| crystal | symmetry | case | theory | remark | bulk modulus [GPa] |
|---|---|---|---|---|---|
| Cs2YScSe4 | P-3m1 | - | r2SCAN | - | 40 |
| Tl2Se | P-3m1 | - | optPBE-vdW | - | 16 |
| Lu2Si2S7 | C2/m | - | SevenNet-0 (machine-learned potential) | - | 54 |
| Ni3Au2AgSn2 | Amm2 | - | PET-OMat-S (machine-learned potential) | - | 109 |
| Nb5Pt | C2/m | - | PET-OMat-S (machine-learned potential) | - | 187 |
| SbGaBr6 | R-3 | - | SevenNet-0 (machine-learned potential) | - | 13 |
| CaTiAs2O8 | P-3 | - | MACE-MPA-0 (machine-learned potential) | doubtful | 82 |
| La3RhSe2 | I4/mmm | - | PBEsol | - | 72 |
| CoInAl2 | Cmcm | - | MACE-MPA-0 (machine-learned potential) | doubtful: it relaxed to a cell whose proportions differ from the given one's by over 8% | 101 |
| Ta3W3Ti2 | Immm | - | EAM (force field) | - | 191 |
| Al8P7As | Fmm2 | - | PBEsol | - | 85 |
| Mn2Rh3P | P-3m1 | - | PET-OMat-S (machine-learned potential) | - | 165 |
| LuNi2 Laves phase | - | - | HSE06 | - | 132 |
| Ta2In | I4/mmm | - | HSE06 | - | 155 |
| MgNbFeAl | F-43m | fixed MgNbRuAl cell | PET-OMat-S (machine-learned potential) | - | 108 |
| La2SiBr2 | R-3m | - | optB88-vdW | - | 27 |